Simulation summary

* PaOF3 (Cmmm): r2SCAN+rVV10 mass density 5.29 g/cm3, E_compound − E_competing phases 49 meV/atom, cohesive energy 6.41 eV per atom